CoRbC4O4 (space group I-4) / PET-OMat-S (machine-learned potential) / lowest zone-center optical phonon frequency (negative if imaginary): 56.81 cm⁻¹
InCuCoSb (space group P2/m) / SevenNet-0 (machine-learned potential) / lowest zone-center optical phonon frequency (negative if imaginary): 43.03 cm⁻¹
ZnRh2Ca2 (space group Immm) / MACE-MPA-0 (machine-learned potential) / lowest zone-center optical phonon frequency (negative if imaginary): 85.77 cm⁻¹
Y2MnPt9 (space group I4/mmm) / PET-OMat-S (machine-learned potential) (remark: not the ground state) / lowest zone-center optical phonon frequency (negative if imaginary): -27.14 cm⁻¹
CoRh2Ge (space group I4/mmm) / DFT (LDA) / lowest zone-center optical phonon frequency (negative if imaginary): 107.5 cm⁻¹
Ni4Y3Si4 (space group Immm) / DFT-PBEsol / lowest zone-center optical phonon frequency (negative if imaginary): 101.0 cm⁻¹
TiCo4Ni (space group F-43m) / MACE-MPA-0 (machine-learned potential) / lowest zone-center optical phonon frequency (negative if imaginary): 75.51 cm⁻¹
AlGa5P2As4 (space group Pmm2) / PET-MAD-S 1.6 (machine-learned potential) / lowest zone-center optical phonon frequency (negative if imaginary): 56.28 cm⁻¹